{"formula": "Ag(111)/HoNiSb(110) interface, coincidence cell 2", "xc": "r2SCAN+rVV10 with HSE06 band edges", "remark": "this method failed a lab check: a barrier's change between two metals on one substrate; 4f levels left out", "n-type SBH [eV]": 0.207, "p-type SBH [eV]": 0.207}
{"formula": "Fm-3m Cu(110) on Pnma SrV2O6(001)", "xc": "r2SCAN+rVV10 with HSE06 band edges", "remark": "this method failed a lab check: a barrier's change between two metals on one substrate", "n-type SBH [eV]": 0.571, "p-type SBH [eV]": 3.63}
{"formula": "monolayer Sb2Te3 on Ru(0001)", "xc": "r2SCAN+rVV10 with HSE06 band edges", "remark": "the sheet didn't stay whole; this method failed a lab check: a barrier's change between two contacts, against spectra", "n-type SBH [eV]": -0.316, "p-type SBH [eV]": 1.05}
{"formula": "Cu(111)/MgPSe3(0001) interface", "xc": "r2SCAN+rVV10 with HSE06 band edges", "remark": "this method failed a lab check: a barrier's change between two metals on one substrate", "n-type SBH [eV]": 1.51, "p-type SBH [eV]": 1.49}
{"formula": "Pd(110)/YScO3(100) interface", "xc": "r2SCAN+rVV10 with HSE06 band edges", "remark": "this method failed a lab check: a barrier's change between two metals on one substrate", "n-type SBH [eV]": 3.26, "p-type SBH [eV]": 3.05}
{"formula": "amorphous Si0.5Zr0.5O1.45N0.36/4H-SiC interface", "xc": "r2SCAN with hybrid band edges", "remark": "a learned potential made the glass; this method failed a lab check: barrier for electrons", "E_c(Si0.5Zr0.5O1.45N0.36) - E_c(4H-SiC) [eV]": 1.23}
{"formula": "Rh/Ga2AsSb(001)", "xc": "r2SCAN with HSE06 band edges", "remark": "this method failed a lab check: a barrier's change between two contacts on one III–V crystal; this method failed a lab check: a barrier's change between two nitrides or other such compounds on Si or Ge", "n-type SBH [eV]": 0.215, "p-type SBH [eV]": 0.197}
{"formula": "Ti5Si4(001)/Ba2ZrS4(001) interface", "xc": "r2SCAN+rVV10 with HSE06 band edges", "remark": "this method failed a lab check: a barrier's change between two metals on one substrate", "n-type SBH [eV]": -0.491, "p-type SBH [eV]": 1.85}